Compound  Case  Functional  Remark  Result
gaseous Hf(NEtMe)⁺  singlet, cation of: (ethylmethylamido)hafnium  ωB97X-D3(BJ)  -  Hirshfeld charge on the Hf atom 0.82 e; Hirshfeld charge on the ethylmethylamido ligand 0.18 e
gaseous HfMeF2  name: difluoro(methyl)hafnium  ωB97X-D3(BJ)  -  Hirshfeld charge on the Hf atom 0.77 e; Hirshfeld charge on the methyl ligand -0.20 e; Hirshfeld charge on each F atom -0.29 e; Hirshfeld spin population on the Hf atom 0.94; Hirshfeld spin population on the methyl ligand 0.04; Hirshfeld spin population on each F atom 0.01
gaseous Hf(SiH3)(OMe)3  name: trimethoxo(silyl)hafnium  ωB97X-D3(BJ)  -  Hirshfeld charge on the Hf atom 0.76 e; Hirshfeld charge on the silyl ligand -0.21 e; Hirshfeld charge on each methoxo ligand -0.18 e
gaseous Hf(MeCp)Me(OMe)  name: methoxo(methyl)(methylcyclopentadienyl)hafnium  ωB97X-D3(BJ)  -  Hirshfeld charge on the Hf atom 0.53 e; Hirshfeld charge on the methylcyclopentadienyl ligand -0.07 e; Hirshfeld charge on the methyl ligand -0.25 e; Hirshfeld charge on the methoxo ligand -0.21 e; Hirshfeld spin population on the Hf atom 0.82; Hirshfeld spin population on the methylcyclopentadienyl ligand 0.14
gaseous Hf(CF3)Cl3⁺  doublet, rearranged, cation of: trichloro(trifluoromethyl)hafnium  ωB97X-D3(BJ)  -  Hirshfeld charge on the Hf atom 0.77 e; least positive Hirshfeld charge on one Cl atom -0.08 e; most positive Hirshfeld charge on one Cl atom 0.09 e; Hirshfeld spin population on the Hf atom 0.01; lowest Hirshfeld spin population on one Cl atom 0.00; highest Hirshfeld spin population on one Cl atom 0.51
gaseous HfH3(SH)  name: trihydrido(sulfanyl)hafnium  ωB97X-D3(BJ)  -  Hirshfeld charge on the Hf atom 0.68 e; Hirshfeld charge on each lone H on the central Hf -0.18 e; Hirshfeld charge on the sulfanyl ligand -0.12 e
gaseous Hf(SH)4  name: tetrakis(sulfanyl)hafnium  ωB97X-D3(BJ)  -  Hirshfeld charge on the Hf atom 0.53 e; Hirshfeld charge on each sulfanyl ligand -0.13 e
gaseous HfCl(NH2)⁺  doublet, cation of: amidochlorohafnium  ωB97X-D3(BJ)  -  Hirshfeld charge on the Hf atom 1.04 e; Hirshfeld charge on the Cl atom -0.05 e; Hirshfeld charge on the amido ligand 0.00 e; Hirshfeld spin population on the Hf atom 0.97; Hirshfeld spin population on the Cl atom 0.02; Hirshfeld spin population on the amido ligand 0.01
gaseous HfCl4(NMe3)⁺  doublet, in loosely held pieces, cation of: tetrachloro(trimethylamine)hafnium  ωB97X-D3(BJ)  -  Hirshfeld charge on the Hf atom 0.67 e; least positive Hirshfeld charge on one Cl atom -0.15 e; most positive Hirshfeld charge on one Cl atom -0.11 e; Hirshfeld spin population on the Hf atom 0.00; Hirshfeld spin population on each Cl atom 0.00
gaseous Hf(NMe2)3(OiPr)⁺  doublet, cation of: tris(dimethylamido)(isopropoxo)hafnium  ωB97X-D3(BJ)  -  Hirshfeld charge on the Hf atom 0.77 e; least positive Hirshfeld charge on one dimethylamido ligand -0.06 e; most positive Hirshfeld charge on one dimethylamido ligand 0.40 e; Hirshfeld charge on the isopropoxo ligand -0.11 e; Hirshfeld spin population on the Hf atom 0.00; lowest Hirshfeld spin population on one dimethylamido ligand 0.01
gaseous Hf(OtBu)2  name: bis(tert-butoxo)hafnium  ωB97X-D3(BJ)  -  Hirshfeld charge on the Hf atom 0.37 e; Hirshfeld charge on each tert-butoxo ligand -0.18 e
gaseous HfCl4(NCMe)  name: (acetonitrile)tetrachlorohafnium  ωB97X-D3(BJ)  -  Hirshfeld charge on the Hf atom 0.60 e; Hirshfeld charge on each Cl atom -0.21 e; Hirshfeld charge on the acetonitrile ligand 0.25 e
gaseous HfCpBr2⁺  singlet, cation of: dibromo(cyclopentadienyl)hafnium  ωB97X-D3(BJ)  -  Hirshfeld charge on the Hf atom 0.80 e; Hirshfeld charge on the cyclopentadienyl ligand 0.32 e; Hirshfeld charge on each Br atom -0.06 e
gaseous HfMeF2⁻  singlet, anion of: difluoro(methyl)hafnium  ωB97X-D3(BJ)  -  Hirshfeld charge on the Hf atom 0.08 e; Hirshfeld charge on the methyl ligand -0.39 e; Hirshfeld charge on each F atom -0.35 e
gaseous Hf(OMe)4(PH3)  name: tetramethoxo(phosphine)hafnium  ωB97X-D3(BJ)  -  Hirshfeld charge on the Hf atom 0.76 e; least positive Hirshfeld charge on one methoxo ligand -0.24 e; most positive Hirshfeld charge on one methoxo ligand -0.22 e; Hirshfeld charge on the phosphine ligand 0.18 e
gaseous Hf(NEt2)2⁺  doublet, rearranged, cation of: bis(diethylamido)hafnium  ωB97X-D3(BJ)  -  Hirshfeld charge on the Hf atom 0.67 e; Hirshfeld spin population on the Hf atom 0.88
gaseous Hf(SH)2⁺  doublet, cation of: bis(sulfanyl)hafnium  ωB97X-D3(BJ)  -  Hirshfeld charge on the Hf atom 0.91 e; least positive Hirshfeld charge on one sulfanyl ligand 0.03 e; most positive Hirshfeld charge on one sulfanyl ligand 0.06 e; Hirshfeld spin population on the Hf atom 0.95; lowest Hirshfeld spin population on one sulfanyl ligand 0.01; highest Hirshfeld spin population on one sulfanyl ligand 0.04
gaseous HfOI⁺  singlet, cation of: iodooxohafnium  ωB97X-D3(BJ)  -  Hirshfeld charge on the Hf atom 1.29 e; Hirshfeld charge on the O atom -0.37 e; Hirshfeld charge on the I atom 0.08 e
gaseous HfCl3(NC4H8)  name: trichloro(pyrrolidino)hafnium  ωB97X-D3(BJ)  -  Hirshfeld charge on the Hf atom 0.66 e; least positive Hirshfeld charge on one Cl atom -0.21 e; most positive Hirshfeld charge on one Cl atom -0.19 e; Hirshfeld charge on the pyrrolidino ligand -0.04 e
gaseous HfPhCl3⁺  doublet, cation of: trichloro(phenyl)hafnium  ωB97X-D3(BJ)  -  Hirshfeld charge on the Hf atom 0.72 e; Hirshfeld charge on the phenyl ligand 0.58 e; Hirshfeld charge on each Cl atom -0.10 e; Hirshfeld spin population on the Hf atom 0.08; Hirshfeld spin population on the phenyl ligand 0.90; Hirshfeld spin population on each Cl atom 0.00
gaseous Hf(NH2)4  name: tetraamidohafnium  ωB97X-D3(BJ)  -  Hirshfeld charge on the Hf atom 0.78 e; Hirshfeld charge on each amido ligand -0.19 e
gaseous Hf(GeH3)Cl3⁺  doublet, cation of: trichloro(germyl)hafnium  ωB97X-D3(BJ)  -  Hirshfeld charge on the Hf atom 0.76 e; Hirshfeld charge on the germyl ligand 0.47 e; Hirshfeld charge on each Cl atom -0.08 e; Hirshfeld spin population on the Hf atom 0.39; Hirshfeld spin population on the germyl ligand 0.60; Hirshfeld spin population on each Cl atom 0.01
gaseous HfI  name: hafnium monoiodide  ωB97X-D3(BJ)  -  Hirshfeld charge on the Hf atom 0.16 e; Hirshfeld charge on the I atom -0.16 e; Hirshfeld spin population on the Hf atom 1.00; Hirshfeld spin population on the I atom -0.01
gaseous HfEtCl3⁻  doublet, anion of: trichloro(ethyl)hafnium  ωB97X-D3(BJ)  -  Hirshfeld charge on the Hf atom 0.37 e; Hirshfeld charge on the ethyl ligand -0.35 e; least positive Hirshfeld charge on one Cl atom -0.35 e; most positive Hirshfeld charge on one Cl atom -0.33 e; Hirshfeld spin population on the Hf atom 0.84; Hirshfeld spin population on the ethyl ligand 0.05
gaseous HfCp(OMe)2⁺  singlet, cation of: (cyclopentadienyl)dimethoxohafnium  ωB97X-D3(BJ)  -  Hirshfeld charge on the Hf atom 0.98 e; Hirshfeld charge on the cyclopentadienyl ligand 0.21 e; Hirshfeld charge on each methoxo ligand -0.10 e
gaseous HfHF2⁺  singlet, cation of: difluorohydridohafnium  ωB97X-D3(BJ)  -  Hirshfeld charge on the Hf atom 1.43 e; Hirshfeld charge on the H atom -0.09 e; Hirshfeld charge on each F atom -0.17 e
gaseous HfCpCl2⁺  singlet, cation of: dichloro(cyclopentadienyl)hafnium  ωB97X-D3(BJ)  -  Hirshfeld charge on the Hf atom 0.88 e; Hirshfeld charge on the cyclopentadienyl ligand 0.33 e; Hirshfeld charge on each Cl atom -0.10 e
gaseous HfMe⁻  triplet, anion of: methylhafnium  ωB97X-D3(BJ)  more diffuse functions might bind the anion more; the ion is at best metastable  Hirshfeld charge on the Hf atom -0.58 e; Hirshfeld charge on the methyl ligand -0.42 e; Hirshfeld spin population on the Hf atom 1.95; Hirshfeld spin population on the methyl ligand 0.05
gaseous HfCp(NH2)3  name: triamido(cyclopentadienyl)hafnium  ωB97X-D3(BJ)  -  Hirshfeld charge on the Hf atom 0.65 e; Hirshfeld charge on the cyclopentadienyl ligand -0.03 e; Hirshfeld charge on each amido ligand -0.20 e
gaseous HfCl(OMe)3  name: chlorotrimethoxohafnium  ωB97X-D3(BJ)  -  Hirshfeld charge on the Hf atom 0.82 e; Hirshfeld charge on the Cl atom -0.26 e; Hirshfeld charge on each methoxo ligand -0.19 e
gaseous Hf(NH2)(NMe2)2  name: amidobis(dimethylamido)hafnium  ωB97X-D3(BJ)  -  Hirshfeld charge on the Hf atom 0.52 e; Hirshfeld charge on the amido ligand -0.21 e; Hirshfeld charge on each dimethylamido ligand -0.16 e; Hirshfeld spin population on the Hf atom 0.93; Hirshfeld spin population on the amido ligand 0.02; Hirshfeld spin population on each dimethylamido ligand 0.03
gaseous HfHF3⁺  doublet, cation of: trifluorohydridohafnium  ωB97X-D3(BJ)  -  Hirshfeld charge on the Hf atom 1.34 e; Hirshfeld charge on the H atom 0.22 e; Hirshfeld charge on each F atom -0.19 e; Hirshfeld spin population on the Hf atom 0.24; Hirshfeld spin population on the H atom 0.76; Hirshfeld spin population on each F atom 0.00